Crystal, Theory, W_ad (unrelaxed) [J/m²], Height of the monolayer above the substrate surface [Å], WF of the contact [eV], Vacuum level shift on adding the 2D layer [eV]
monolayer PbI2 on As(0001), r2SCAN+rVV10, 0.185, 3.564, 4.471, -0.134
ZrSiTe/1L α-In2Se3 (octahedral In down) junction, r2SCAN+rVV10, 0.256, 3.511, 4.922, -0.938
Ca2N/1L MoSe2 junction, r2SCAN+rVV10, 1.502, 2.665, 3.575, 0.849
Ti3C2Cl2/1L WSe2 junction, r2SCAN+rVV10, 0.272, 3.449, 4.522, 0.078
monolayer WSSe (S side down) on Cu(111), r2SCAN+rVV10, 0.805, 2.426, 5.044, -1.277
PtTe2/1L SnSe junction, r2SCAN+rVV10, 0.383, 3.231, 4.394, -0.124
Ti(10-11)/1L MoSi2N4 junction, r2SCAN+rVV10, 0.936, 2.208, 4.157, -0.735
Pt(111)/1L MoTe2 junction, r2SCAN+rVV10, 1.453, 2.502, 5.835, -1.359